DFT (r2SCAN) gives the (116) surface of Au7Zn [I4/mmm] an E_surf of 0.92 J/m^2.

DFT (r2SCAN) predicts that the (10-1) surface of Zn5Ga16Sn3SbAs23 [P1] has an E_surf of 0.84 J/m^2.